Pb4GeSe3Te2 (R3m) / DFT-PBEsol / calculated band gap: 0.2 eV